Calculated properties

Within HSE06 on r2SCAN geometries, an O atom (bonded to 2 Ga and 1 Zn at 1.83 to 2.05 Å) (the higher in coupling of 2 such) in gallium zinc oxide (amorphous, 1 Ga per 1 Zn) (melt-quench model no. 5, without defects) (remark: such values missed their lab check; a learned potential made the glass) is found to have a ¹⁷O C_Q of 6.62 MHz.